Computed values

## ordered Si0.5Ge0.5 [P63/mmc, no. 194]
revPBE results
remark: doubtful: it includes the strain energy of another functional's geometry
ΔE relative to I-4m2: 26.47 meV atom⁻¹

## InSi [Pm-3m, no. 221]
PW91 results
remark: doubtful: it includes the strain energy of another functional's geometry
ΔE relative to I-4m2: 78.76 meV atom⁻¹

## GeSb2Se4 [R-3m, no. 166]
PBE results
remark: doubtful: it includes the strain energy of another functional's geometry
ΔE relative to I-4m2: 132.1 meV atom⁻¹

## GaSi [Pm-3m, no. 221]
PW91 results
remark: doubtful: it includes the strain energy of another functional's geometry
ΔE relative to I-4m2: 150.2 meV atom⁻¹

## SnSi2 [Fm-3m]
r2SCAN results
remark: doubtful: it includes the strain energy of another functional's geometry
ΔE relative to I-4m2: 738.1 meV atom⁻¹

## SnGe [P63/mmc]
MACE-MPA-0 (machine-learned potential) results
ΔE relative to I-4m2: 27.39 meV atom⁻¹

## SiSn [F-43m]
LDA results
ΔE relative to I-4m2: -128.2 meV atom⁻¹